First-principles data

With DFT-PBEsol, we obtain for Ir₂PdSn₄ [R-3m, No. 166] a bulk elastic modulus of 136 GPa.